formula  space group  method  remark  highest optical phonon frequency at Γ [cm-1]
RbKPtH2  R3m, no. 160  MACE-MPA-0+D3(BJ) (machine-learned potential)  without LO-TO splitting  2079